Q: What does r²SCAN give for a-SiOₓ with x = 1.5 and one extra Y atom (in the +2 charge state, mean over the most stable site of each cell) (remark: this method missed its lab check; the glass is a bond-switching model; charge or spin leaves the guest in some cells)?
A: The first-neighbour distance of the Y atom is 2.20 Å.

Q: What does PBEsol give for Y on Nb's site at the 1/2⟨111⟩ edge dislocation in Nb (Im-3m) (Burgers vector 1/2⟨111⟩, line along ⟨112⟩, glide plane (110), one defect per 8.0 Å of line)?
A: The distance between Y and its closest neighboring atom in the bulk is 2.94 Å and the Löwdin atomic charge on Y (bulk) is -0.28 e.